Q: What does AMSET without the carriers' screening of phonons (r²SCAN's bands fitted to HSE06's, with spin-orbit coupling) give for AuCa2P (space group P21/m, monoclinic) (temperature: 600, bands: hse06, carriers: electrons, doping: 19)?
A: The Seebeck coefficient calculated with AMSET at 600 K and an electron concentration of 10¹⁹ cm⁻³ is -311 uV/K, the maximum n-type power factor at 600 K (AMSET) is 13.4 μW/(cm K²), the (S²σ)_max along the best-performing axis (n-type, T = 600 K, AMSET) is 30.3 μW/(cm K²), the thermoelectric power factor (PF) anisotropy ratio, best/worst axis, with electron doping optimised for the best axis (AMSET, T = 600 K) is 6.9 and the zT_max (n-type, 600 K, assumed κ_lat) is 0.57.

Task: estimate the r²SCAN+U result for Bi2FeNb3O12 (space group Pc, monoclinic).
Answer: maximum on-site magnetic moment 3.97 μB, magnetisation μ_0M 0.00 T and magnetic energy difference ΔE = E_other − E_FM (lowest-energy other order) -6.7 meV per magnetic atom

Q: What does r²SCAN give for Tc2Os3C (space group P-6m2)?
A: The mass density is 17.06 g cm⁻³, the atomization energy per atom is 7.45 eV atom⁻¹ and the density of states at the Fermi energy is 0.464 per eV per atom.

Q: What does GGA-PBEsol give for NbRe3Ta4 (space group P4/mmm, tetragonal)?
A: The formation enthalpy is -0.33 eV atom⁻¹.